compound, symmetry, case, method, remark, result
CaLaFeMoO6, P21, -, "HSE06, on the structure from r2SCAN+U", -, electronic permittivity 6.54
iron oxide (Fe12O13), P-1, -, r2SCAN+U, -, volume 10.4 Å³ per atom
SrBi2O6, P-31m, -, r²SCAN, -, lattice thermal conductivity in its best direction at 300 K by the Boltzmann equation in r2SCAN 6.83 W/(m K)
Zn2NCl, Pna2_1, -, TASK, -, calculated excess of the least direct gap over the band gap in TASK 0.00 eV
ordered In0.5Ga0.5As0.5P0.5, R3m, -, HSE06+D3, -, calculated least direct gap 0.84 eV; density 5.16 g/cm³; energy above competing phases 87 meV/atom
Ca3Al2Si3O12, Ia-3d, -, r2SCANh, -, net moment 0.00 μB per atom
samarium thorium nitride (SmThN2), R-3m, -, r2SCAN+rVV10, 4f levels left out, calculated band gap 0.00 eV
Al2Sr2SiO7, P2_1, -, Boltzmann equation in r2SCAN, -, "share of the lattice thermal conductivity that is tunnelling between modes at 300 K by the Boltzmann equation in r2SCAN 11.27 %; ratio of the best direction's lattice thermal conductivity to the worst's at 300 K by the Boltzmann equation in r2SCAN 1.30; lattice thermal conductivity in its worst direction at 300 K by the Boltzmann equation in r2SCAN 3.42 W/(m K); mean width of the phonons, as a share of their frequency, in r2SCAN at 300 K 1.7 %; mean lattice thermal conductivity at 300 K by the Boltzmann equation in r2SCAN 4.02 W/(m K)"
PtTe2, P-3m1, (0001) surface, r²SCAN, -, surface energy 0.08 J/m²
potassium lanthanum telluride (KLaTe2), R-3m, (10-14) facet, r2SCAN+rVV10, -, ionization potential 4.87 eV
La2B8O15, P2/c, -, HSE, -, calculated least direct gap 7.12 eV; calculated band gap with spin-orbit coupling 7.13 eV
lutetium selenide (Lu5Se4), R-3m, -, r²SCAN, -, shear modulus 38 GPa; Young's modulus 99 GPa
MnWO4, P2/c, -, r2SCAN+rVV10, -, calculated band gap 1.81 eV
barium niobium oxide (BaNb2O6), Pmma, -, "HSE06, of the electrons alone, at long wavelengths", -, birefringence 0.258; refractive index 2.193
Cr2O5P, C2/c, -, Boltzmann equation in r2SCAN+U, -, "share of the lattice thermal conductivity that is tunnelling between modes at 300 K by the Boltzmann equation in r2SCAN+U 7.00 %; mean width of the phonons, as a share of their frequency, at 300 K by the Boltzmann equation in r2SCAN+U 1.80 %"
BeAg2GeS4, I-4, -, G₀W₀@r2SCAN, -, "complexity factor of the holes by G0W0 1.9; hole mass by G0W0, in the lightest direction 1.07 mₑ; hole mass by G0W0, in the heaviest direction 1.26 mₑ; assured complexity factor of the holes by G0W0 1.3; assured density-of-states mass of the holes by G0W0 1.23 mₑ"
gallium sulfide (GaS2), P-1, "temperature: 300, bands: hse06, doping: 19", "Boltzmann transport at a constant relaxation time (r2SCAN's bands fitted to HSE06's, with spin-orbit coupling)", -, Seebeck coefficient with 10¹⁹ holes per cm³ at 300 K from the bands alone 497 μV/K; conductivity mass with 10¹⁹ holes per cm³ at 300 K 3.43 mₑ; complexity factor with 10¹⁹ holes per cm³ at 300 K 1.7; peak power factor with holes at 300 K for 10 fs 10.7 μW/(cm K²); peak power factor with holes at 300 K for 10 fs along the best axis 23.1 μW/(cm K²); ratio of the best axis's peak power factor with holes at 300 K to the worst axis's at that doping 49.5
NaGe2N3, Cmc21, -, r2SCAN+rVV10, -, volume 12.1 Å³ per atom
marokite (Mn2CaO4), -, -, HSE, -, narrowing of the HSE06 gap on aligning the spins 0.71 eV; HSE06 gap with parallel spins 3.05 eV
SiAs4Te7, P-3m1, -, r2SCAN+D4, -, energy of formation 0.05 eV per atom
Ni5Rh4, I4/mmm, -, GGA-PBEsol, -, largest atomic moment 0.64 μB; magnetisation 0.47 T; size of the spin polarisation at Fermi level 12 %; lead of parallel spins over the best other order 9 meV per magnetic atom
rhombohedral YOF, R-3m, (0001) surface, r2SCAN+rVV10, -, surface energy 0.68 J/m²
InCrB2O6, R-3, -, r²SCAN, -, free path beyond which half of the heat is carried at 300 K by the Boltzmann equation in r2SCAN 105.0 nm; share of the heat-carrying phonons' scattering that is by four-phonon collisions at 300 K by the Boltzmann equation in r2SCAN 3.2 %; rise in the lattice thermal conductivity in r2SCAN at 300 K with one isotope of each element 0.9 %
Sc4SbTe4, C2/m, -, "r2SCAN+rVV10, from the optical spectrum", -, plasma energy of the free electrons 2.76 eV
titanium niobium carbide (TiNb2C2), R-3m, -, GGA-PBEsol, -, net moment 0.00 μB per atom
Sr3Mg6In5 intermetallic, Immm, -, r²SCAN, -, bulk modulus 37 GPa
AuGaSn intermetallic, P-6m2, (0001) facet, r²SCAN, -, surface energy 0.41 J/m²
copper iron oxide (CuFeO3), R-3, -, r2SCAN+U, -, "share of the positive part of the expansion at 300 K that modes with a negative Grüneisen parameter cancel, by r2SCAN+U 0.00 %; mean linear thermal expansion at 300 K in the full quasi-harmonic approximation by r2SCAN+U 7.5 10⁻⁶/K; highest thermal expansion in any direction at 300 K by r2SCAN+U 8.3 10⁻⁶/K; lowest thermal expansion in any direction at 300 K by r2SCAN+U 6.7 10⁻⁶/K; thermal expansion along the least expanding axis at 300 K by r2SCAN+U 6.7 10⁻⁶/K"
scheelite-type Mo2NdNaO8, -, -, a fit to the RPA's screening (on r2SCAN's bands), -, inverse range of the screening 1.37 Å⁻¹
FeSrSbO5, Pbam, -, r2SCAN+U, -, net moment 0.00 μB per atom
In2Ga3As3S3, P31m, -, r²SCAN, -, volume 24.6 Å³ per atom
SmPdAl intermetallic, Pnma, -, "r2SCAN, from the optical spectrum", -, plasma energy of the free electrons 3.19 eV